W3Fe (space group R-3m, rhombohedral)
functional: DFT-LDA
net magnetic moment μ: 0.00 μB per atom

V2Co3 (space group I4/mmm), at 16 GPa
functional: AM05
net magnetic moment μ: 0.35 μB per atom

Heusler Co2MnGa (space group Fm-3m, cubic), +1.5% uniaxial strain along [111]
functional: DFT-LDA
net magnetic moment μ: 1.01 μB per atom
measured: unstrained Co2MnGa (cubic Heusler, Fm-3m): saturation moment per atom 1.01 μB

Cu2NiPbO4 (space group P2/m)
functional: PBEsol+SOC
remark: not the ground state
net magnetic moment μ: 0.25 μB per atom

TiZr2MoN4 (space group P3m1, trigonal), on the lattice of TiNb2MoN4
functional: r2SCAN meta-GGA
net magnetic moment μ: 0.19 μB per atom

NiY2SiO6 (space group R-3, rhombohedral)
functional: r2SCAN meta-GGA
net magnetic moment μ: 0.20 μB per atom

Heusler TiCo2Al, -1% uniaxial strain along [110]
functional: DFT (PBEsol)
net magnetic moment μ: 0.24 μB per atom
measured: unstrained TiCo2Al (L2_1, Fm-3m): saturation moment per atom 0.177 μB

V2SSeTe2 (space group P3m1, trigonal)
functional: BEEF-vdW
net magnetic moment μ: 0.38 μB per atom